Within ωB97X-D3(BJ), gaseous VI4 (name: vanadium tetraiodide) is found to have a distance between the central V atom and a coordinating I atom of 2.451 Å, a smallest iodine–vanadium–iodine angle of 108 deg and a maximum I–V–I valence angle of 110 deg.

gaseous VI (name: vanadium monoiodide) was studied in ωB97X-D3(BJ), where its d(V–I) equals 2.558 Å.

Within PBE0-D3(BJ), gaseous VI2 is found to have a V-L bond length (L bound through I) of 2.551 Å, an IAO partial charge of the central V atom of 0.95 e and an atoms-in-molecules (AIM) charge of the central V atom of 1.19 e.